Computed values

solid C3H6F5NOSi (SMILES C[N+]1(C)O[Si-]1(F)(F)C(F)(F)F), molecular crystal, space group Pnma, 4 formula units per primitive cell
functional: rev-vdW-DF2
closest approach of oxygen and nitrogen atoms in different molecules: 3.18 Å